{"formula": "O_i defect in amorphous In-Ga-Zn oxide, cation ratio In:Ga:Zn = 1:1:4", "case": "at a site where it rests at charge 0 as a peroxide ion, with O bonded to Zn at 2.02 Å, Zn at 2.06 Å, In at 2.62 Å, and O bonded to Zn at 2.03 Å, Zn at 2.05 Å, Zn at 2.10 Å", "xc": "r2SCAN", "remark": "a learned potential made the glass; not checked against measurements, and a related check on crystals missed; a single hole may be bound too weakly; one site in one model", "E_CBM - E(0/-) [eV]": 0.63, "E_CBM - E(-/2-) [eV]": 0.50, "E(0/-) - E_VBM [eV]": 0.57, "E(-/2-) - E_VBM [eV]": 0.70}
{"formula": "N occupying the oxygen site in a-InGaZnO₄ cooled from the melt at 3 K/ps", "case": "mean over sites", "xc": "HISS", "remark": "a learned potential made the glass; not checked against measurements, and a related check on crystals missed", "E_CBM - E(+/-) [eV]": 1.36, "E(+/-) - E_VBM [eV]": 2.16}
{"formula": "nitrogen substituting for oxygen in amorphous indium gallium zinc oxide (In:Ga:Zn = 1:2:1)", "case": "at an O site originally bonded to Ga at 1.84 Å, Ga at 1.87 Å, Zn at 2.33 Å", "xc": "HSE06 (relaxed in HSE06)", "remark": "a learned potential made the glass; not checked against measurements, and a related check on crystals missed; one site in one model", "E_CBM - E(+/0) [eV]": 1.15, "E_CBM - E(0/-) [eV]": 0.70, "E(+/-) - E_VBM [eV]": 1.90, "E(+/0) - E_VBM [eV]": 1.67, "E(0/-) - E_VBM [eV]": 2.12}
{"formula": "nitrogen substituting for oxygen in amorphous indium gallium zinc oxide (In:Ga:Zn = 1:1:2)", "case": "at an O site originally bonded to In at 2.04 Å, Zn at 2.07 Å, Zn at 2.10 Å, In at 2.17 Å", "xc": "r2SCAN", "remark": "a learned potential made the glass; not checked against measurements, and a related check on crystals missed; a single hole may be bound too weakly; one site in one model", "E_CBM - E(+/0) [eV]": 0.48, "E_CBM - E(0/-) [eV]": 0.61, "E(+/0) - E_VBM [eV]": 0.87, "E(0/-) - E_VBM [eV]": 0.75}
{"formula": "amorphous indium gallium oxide (1:1 In:Ga) with one O replaced by Cl", "case": "mean over sites", "xc": "r2SCAN", "remark": "a learned potential made the glass; not checked against measurements; some of its traps are shallow in r2SCAN, and may ionise in a larger cell", "E_CBM - E(+/-) [eV]": -0.92}
{"formula": "N on O's site in amorphous Ga-Zn oxide (Ga:Zn = 5:1)", "case": "at an O site originally bonded to Ga at 1.85 Å, Ga at 1.85 Å, Ga at 1.89 Å", "xc": "HSE06 (relaxed in HSE06)", "remark": "a learned potential made the glass; not checked against measurements, and a related check on crystals missed; one site in one model", "E_CBM - E(+/0) [eV]": 0.68, "E_CBM - E(0/-) [eV]": 1.84, "E(+/-) - E_VBM [eV]": 2.27, "E(+/0) - E_VBM [eV]": 2.85, "E(0/-) - E_VBM [eV]": 1.69}
{"formula": "a-In₂O₃:O_i", "case": "at a site where it rests at charge 0 as a peroxide ion, with O bonded to In at 2.12 Å, In at 2.20 Å, and O bonded to In at 2.17 Å, In at 2.21 Å", "xc": "r2SCAN", "remark": "a learned potential made the glass; not checked against measurements, and a related check on crystals missed; the RPA puts such levels lower in energy; one site in one model", "E_CBM - E(0/2-) [eV]": 0.18}
{"formula": "interstitial O₂ molecule in a-GaZnO with Ga:Zn = 1:5", "case": "at a site beside a void where it rests at charge 0 as a triplet O2 molecule, with O bonded to no metal, and O bonded to Zn at 2.46 Å", "xc": "HSE06", "remark": "a learned potential made the glass; not checked against measurements, and a related check on crystals missed; one site in one model; includes a lasting rearrangement of the glass", "E_CBM - E(0/2-) [eV]": 0.71, "E_CBM - E(0/-) [eV]": 1.00, "E_CBM - E(-/2-) [eV]": 0.43}